compound  system  functional  remark  result
initially bare Si0.5Ge0.5(100), with buckled dimers (p(2×2)), after adsorbing 6.5 Br per nm²  removal of one surface atom as SiBr4(g), 1.23 nm² cell  r²SCAN+rVV10  not checked against measurements; an upper bound; one random arrangement of the alloy  minimum removal energy over the sites sampled, any ligands coming from the surface 4.16 eV
Au_4 cluster adsorbed on Al(111)  without surface reaction  r²SCAN+rVV10  this method missed its lab check; a larger cell may hold a lower, longer shape  energy of the heaped or upright form less the flat-lying form 0.72 eV